Computed values

## scandium nickel germanide ScNi4Ge in F-43m, #216, (210)-oriented surface, no spin
r²SCAN results
surface formation energy: 1.8 J/m2

## Li6BaCa3P2N8(20-21) slab in P-3m1, #164
r²SCAN results
surface formation energy: 0.7 J/m2

## iron aluminum nitride Fe3AlN4 in P-4m2, #115, (203)-oriented surface
r²SCAN results
remark: may be polar
surface formation energy: 1.9 J/m2

## Cd3SiO5(101) slab in P4/nmm, #129, another cut
r²SCAN results
remark: may be polar
surface formation energy: 1.5 J/m2